formula & symmetry & case & theory & remark & result \\
\hline
monoclinic Ti₂CrF₉ & C2, no. 5 & - & r2SCAN+U & - & calculated smallest direct gap 1.47 eV \\
orthorhombic Mn₄Lu₃Ge₄(011) surface & Immm, no. 71 & - & r2SCAN & - & work function Φ 3.30 eV \\
orthorhombic PdCuS₂ & Pmna, no. 53 & - & HSE06 & - & calculated bandgap energy 0.00 eV \\
orthorhombic Ru₆NiTa₅ & Immm, no. 71 & - & r2SCAN & - & ΔHf -0.36 eV per atom \\
orthorhombic Sc₂SiSe & Cmcm, no. 63 & - & HSE06 & - & calculated bandgap energy 0.00 eV \\
Cu2BeGeTe4 & I-4 & - & HSE06+D3 & - & average volume per atom 24.4 Å^3/atom \\
cubic K₃GaF₆ (potassium hexafluorogallate) & Fm3̄m, no. 225 & - & r2SCAN+rVV10 & - & crystal density 3.10 g/cm³; energy above the lowest-energy combination of other phases 29 meV per atom; E_coh 4.16 eV per atom \\
cubic ordered AlSb₀.₈₇₅P₀.₁₂₅ & F4̄3m, no. 216 & - & HSE06 & - & average volume per atom 28.1 Å^3/atom \\
orthorhombic Ga₆Cr₂Zr₃ & Pmmn, no. 59 & j: 0.35, double counting: fixed, bands: pbesol, kelvin: 600 & PBEsol+DMFT at 600 K with J = 0.35 eV and a fixed double counting & - & magnetic-ion contribution to the states at the poorer edge of the DMFT gap (0 if there is no gap or a wide band sets it) 0.00 % \\
orthorhombic SnZnAsP & I2₁2₁2₁, no. 24 & - & r2SCAN & - & K 68 GPa; shear modulus G 39 GPa; Young's modulus E 98.9 GPa \\
mu-Fe₇Mo₆ & - & - & r2SCAN & - & energy of the FM state above the lowest magnetic order (collinear or noncollinear) 25 meV per magnetic atom \\
orthorhombic BiTi₃ & Cmcm, no. 63 & - & r2SCAN & - & maximum on-site magnetic moment 0.78 Bohr magnetons; saturation magnetisation μ_0M_s 0.00 T; magnitude of the spin polarisation P at the Fermi energy 0.00 %; magnetic energy difference ΔE = E_other − EFM (lowest-energy other order) -31 meV per magnetic atom \\
WFe14Al & P4/mmm & - & r2SCAN & - & net magnetic moment μ 2.13 μB per atom \\
orthorhombic NaAl(CO₃)(OH)₂ (dihydroxyaluminum sodium carbonate) & Imma, no. 74 & - & HSE06 & - & calculated bandgap energy 7.06 eV \\
pyrochlore neodymium zirconate & - & - & r2SCAN & 4f moments left out & net magnetic moment μ 0.00 μB per atom \\
Ti2SiC & P63/mmc & - & r2SCAN & - & shear modulus G 129 GPa; Young's modulus E 311 GPa \\